Calculated properties

- SrAuCuGe2 [I-4m2]: HSE06 bulk modulus B 77 GPa
- Pb3Sn2S4Se [R3m], +1.6% (0001) biaxial strain, out-of-plane dimension fixed: LAK theoretical direct gap E_g,dir 0.681 eV
- Ca2RuH6 [Fm-3m], on the lattice of Sr2RuH6: WC (remark: doubtful) directionally averaged hole effective mass (harmonic mean) 8.950 m_0
- alpha-tin(II) sulfide [Pnma], -1% axial strain in the [001] direction: HSE06 theoretical direct gap E_g,dir 1.715 eV; vs lab value: unstrained SnS (orthorhombic, Pnma): smallest direct gap = 1.3 eV
- SnGeSi4 [Cm]: PET-OMat-S (machine-learned potential) bulk modulus B 71 GPa
- PdNiCuIn [P-1]: r²SCAN highest Γ-point phonon frequency of the simulation cell 231.3 cm^-1
- cubic Hf3N4 [I-43d]: r²SCAN lowest ω_opt(Γ) (< 0 if imaginary) 93.30 cm^-1, lattice thermal conductivity at 300 K, averaged over x, y and z 7.676 W m-1 K-1, κ_l,avg (300 K, no isotope scattering) 7.712 W m-1 K-1
- Nb2Ag [P4/nmm]: HSE06 cell volume per atom 17.7 Å3/atom
- Hf2TiSe6 [R-3]: r²SCAN+D3(BJ) cell volume per atom 24.1 Å3/atom
- CoPb2 [I4/mcm]: GGA-PBEsol mass density 13.01 g/cc, avg. NN distance r_NN 2.814 Å, unit-cell edge length a 6.556 Å, c 5.624 Å, Pb-site bond length averaged over the 15 nearest neighbours 3.257 Å
- SrMn2C2 [I4/mmm]: MACE-MPA-0 (machine-learned potential) formation energy per atom -0.15 eV per atom
- BeZn2SeTeS [Cm]: HSE06 theoretical E_g 2.40 eV
- Fe7Ga [I4/mmm], under biaxial strain of -1.5% in the (110) plane: MACE-MPA-0 (machine-learned potential) E_strained − E_unstrained 3.553 meV per atom, average of the two in-plane principal stresses (tension taken as positive) -3.053 GPa
- La2SeSO6Cl2 [Pm]: r²SCAN+D3(BJ)-ATM highest Γ-point phonon frequency of the simulation cell 1005 cm^-1, enthalpy of mixing ΔH_mix from the P21/m end members LaSeO3Cl and LaSO3Cl 0.803 meV per atom
- ScGa4AlP6 [P3m1]: r²SCAN (remark: without LO-TO splitting) highest Γ-point phonon frequency 454 cm^-1
- In2At3 [I4_1/amd]: HSE06 theoretical E_g 0.00 eV
- chromium diboride (CrB2) [R-3m], at the lattice parameters of MoB2: GGA-PBEsol (remark: without LO-TO splitting) highest Γ-point phonon frequency 897 cm^-1
- MgHfZnGa [Pmmm], +2.25% (010) biaxial strain, out-of-plane dimension fixed: HSE06 mean density of states in a window of roughly ±0.2 eV centred on E_F 0.265 states/eV per atom, average Fermi velocity 7.471 10⁵ m/s, E_strained − E_unstrained 11.38 meV per atom, average of the two in-plane principal stresses (tension taken as positive) 4.365 GPa
- Ga3BAs2Sb2 [Pmm2]: PET-OMAD-S (machine-learned potential) θ_D from elastic constants 297.9 K
- rhodium monoarsenide (RhAs) [P6_3/mmc], at the lattice parameters of RhSb: HSE06 lowest ω_opt(Γ) (< 0 if imaginary) -69.02 cm^-1
- barium aluminum tantalate (Ba2AlTaO6) [P4/mmm]: MACE-MPA-0 (machine-learned potential) Voigt–Reuss–Hill shear modulus 96.42 GPa, Young's modulus E in the Hill approximation 237.7 GPa, Poisson's ratio (Voigt–Reuss–Hill average) 0.233, v_L (polycrystal) 6.209 km/s, polycrystalline transverse sound velocity 3.666 km/s, θ_D from elastic constants 509.2 K
- BaSr2Zn [P4mm]: r²SCAN (remark: doubtful) average Fermi velocity 2.943 10⁵ m/s
- V4GaPb [P4/mmm]: GGA-PBEsol C33 233.1 GPa, C44 98.26 GPa, Poisson's ratio (Voigt–Reuss–Hill average) 0.275, v_L (polycrystal) 5.434 km/s, polycrystalline transverse sound velocity 3.026 km/s, θ_D from elastic constants 408.1 K
- Fr2NaBiH2F4 [I4/mmm]: HSE06 electron band mass 0.64 m_0
- Ni2SnO4 [Fd-3m]: SevenNet-l3i5 (machine-learned potential) (remark: not the ground state) v_L (polycrystal) 5.659 km/s, polycrystalline transverse sound velocity 2.630 km/s, θ_D from elastic constants 392.6 K
- CsNa2Bi [Pmmn], -1% axial strain in the [010] direction: r²SCAN (remark: without LO-TO splitting) highest Γ-point phonon frequency 183 cm^-1
- Sc3In2YN6 [P2/m]: GGA-PBEsol (remark: doubtful) static ε_r 79.2
- SrLa2AlC [P4/mmm]: GGA-PBEsol mean density of states in a window of roughly ±0.2 eV centred on E_F 1.109 states/eV per atom, unscreened plasma energy averaged over polarisation directions 3.232 eV, ab-plane unscreened plasma frequency 3.316 eV, c-axis Drude plasma frequency 3.059 eV, bulk resistivity × MFP, directional mean 16.52 10⁻¹⁶ Ω m², basal-plane ρλ 16.05 10⁻¹⁶ Ω m²
- Cu3Pt [I4/mmm]: HSE06 cell volume per atom 12.8 Å3/atom
- HfO2 [Pmn21], +2.25% shear strain between [100] and [010]: r²SCAN lowest ω_opt(Γ) (< 0 if imaginary) 116.1 cm^-1, one-third of the trace of the high-frequency dielectric tensor 4.689, directionally averaged long-wavelength refractive index 2.166; vs lab value: unstrained HfO2 (phase not stated): electronic permittivity = 4 (from refractive index squared), refractive index = 2.08 (at 600 nm, 298 K)
- Ga5SbAs4 [I-4m2]: GFN1-xTB (tight binding) bulk modulus B 56 GPa
- In3P2As [P3m1]: HSE12 theoretical direct gap E_g,dir 1.280 eV